Computed values

Formula; Symmetry; Case; Theory; Lattice constant a [Å]; Lattice constant c [Å]; Density [g/cm³]; Mean distance to the nearest neighbour [Å]; Shortest distance from O to its first shell of neighbours [Å]; Longest distance from O to its first shell of neighbours [Å]
Pb2HfZrO6; P4/mmm; at 16 GPa; PBE; 4.056; 8.114; 9.703; 2.192; 2.017; 2.040